Formula, Space group, System, Theory, Remark, Result
1T-VSe2, P-3m1, P = 0.5 GPa, r²SCAN+D3(BJ), -, density of electronic states g(E) within roughly 0.2 eV on either side of the Fermi level 0.517 states/eV per atom; mean magnitude of the group velocity on the Fermi surface 1.776 10⁵ m/s; spin polarisation near the Fermi level 82.96 %; Voigt–Reuss–Hill shear modulus 10.63 GPa; Young's modulus E in the Hill approximation 29.49 GPa; elastic stiffness constant C11 83.25 GPa
monoclinic MgZnSSe, P2/m, -, r²SCAN, -, density of electronic states g(E) within roughly 0.2 eV on either side of the Fermi level 0.129 states/eV per atom
orthorhombic Ta3Pd, Cmmm, -, r²SCAN, -, density of electronic states g(E) within roughly 0.2 eV on either side of the Fermi level 0.931 states/eV per atom; mean magnitude of the group velocity on the Fermi surface 4.076 10⁵ m/s
tetragonal IrNiSi, P4/nmm, -, WC, -, density of electronic states g(E) within roughly 0.2 eV on either side of the Fermi level 0.788 states/eV per atom
HfTiSSe3, Pm, +3% shear strain between [010] and [100], OFR2, -, density of electronic states g(E) within roughly 0.2 eV on either side of the Fermi level 0.081 states/eV per atom
Zr4InBi, Cmmm, +3% biaxial strain in the (100) plane, HSE, -, density of electronic states g(E) within roughly 0.2 eV on either side of the Fermi level 0.365 states/eV per atom
3R-Ta2CS2, -, +3% equibiaxial strain in (0001), HSE06+D3(BJ), -, density of electronic states g(E) within roughly 0.2 eV on either side of the Fermi level 0.242 states/eV per atom; strain energy 31.04 meV per atom; mean in-plane normal stress in the tension-positive convention 10.71 GPa
tetragonal Co2AuSn, P4/mmm, -, GGA-PBEsol, -, density of electronic states g(E) within roughly 0.2 eV on either side of the Fermi level 0.806 states/eV per atom; mean magnitude of the group velocity on the Fermi surface 2.045 10⁵ m/s; spin polarisation near the Fermi level -64.98 %; maximum local spin moment 0.646 μB
rhombohedral Ta2W3, R-3m, -1.5% axial strain in the [0001] direction, LAK, -, density of electronic states g(E) within roughly 0.2 eV on either side of the Fermi level 0.549 states/eV per atom
orthorhombic FeCo4Pd2Pt3, Pmm2, P = 5 GPa, vdW-DF2, -, density of electronic states g(E) within roughly 0.2 eV on either side of the Fermi level 1.043 states/eV per atom; spin polarisation near the Fermi level -60.94 %; maximum local spin moment 2.784 μB
tetragonal MoFeIr2, P4/mmm, +2.4% axial strain in the [001] direction, GGA-PBEsol, -, density of electronic states g(E) within roughly 0.2 eV on either side of the Fermi level 0.741 states/eV per atom; mean magnitude of the group velocity on the Fermi surface 4.064 10⁵ m/s; strain energy 9.924 meV per atom; uniaxial normal stress (compression negative) 9.896 GPa
tetragonal Co3AgCu3, I4mm, -, v2-sregTM, -, density of electronic states g(E) within roughly 0.2 eV on either side of the Fermi level 0.547 states/eV per atom; spin polarisation near the Fermi level -49.21 %; maximum local spin moment 1.751 μB
trigonal LaAuZnBi2, P3m1, -, GGA-PBEsol, "doubtful: the average over energy may be far from the value at the Fermi level itself, and can even change the other way", density of electronic states g(E) within roughly 0.2 eV on either side of the Fermi level 0.068 states/eV per atom
cubic PtGa, Pm-3m, in the PtAl lattice, vdW-DF2, -, density of electronic states g(E) within roughly 0.2 eV on either side of the Fermi level 0.466 states/eV per atom; mean magnitude of the group velocity on the Fermi surface 7.553 10⁵ m/s
rhombohedral Si3Al2C2N3, R3m, P = 16 GPa, r²SCAN+rVV10, -, density of electronic states g(E) within roughly 0.2 eV on either side of the Fermi level 0.107 states/eV per atom
Gd2Sc2O, P4/mmm, at 8 GPa, LDA, -, density of electronic states g(E) within roughly 0.2 eV on either side of the Fermi level 0.907 states/eV per atom; spin polarisation near the Fermi level -12.79 %; maximum local spin moment 6.905 μB
tetragonal WCrPd4, P4/mmm, -, PBEsol+SOC, not the ground state; doubtful, density of electronic states g(E) within roughly 0.2 eV on either side of the Fermi level 0.959 states/eV per atom
Ga3Al2P4Bi, R3m, -, GGA-PBEsol, -, density of electronic states g(E) within roughly 0.2 eV on either side of the Fermi level 0.130 states/eV per atom
monoclinic Ca3Cd2AsP3, Cm, -, GGA-PBEsol, -, density of electronic states g(E) within roughly 0.2 eV on either side of the Fermi level 0.107 states/eV per atom
monoclinic W2Pt4Ni3, C2/m, -, rMS-RPBEl, -, density of electronic states g(E) within roughly 0.2 eV on either side of the Fermi level 0.463 states/eV per atom
trigonal CsMoTeO6, P312, -, SCAN, -, density of electronic states g(E) within roughly 0.2 eV on either side of the Fermi level 0.197 states/eV per atom
TiWO5, Amm2, -2% biaxial strain in the (010) plane, r²SCAN, -, density of electronic states g(E) within roughly 0.2 eV on either side of the Fermi level 0.073 states/eV per atom; mean in-plane normal stress in the tension-positive convention -10.54 GPa
hexagonal MnNiSn, P6_3/mmc, in the MnNiGe lattice, HISS, -, density of electronic states g(E) within roughly 0.2 eV on either side of the Fermi level 0.211 states/eV per atom; spin polarisation near the Fermi level -32.16 %; maximum local spin moment 3.967 μB
rhombohedral Ga2B2N3P, R3m, -, r²SCAN+rVV10, -, density of electronic states g(E) within roughly 0.2 eV on either side of the Fermi level 0.147 states/eV per atom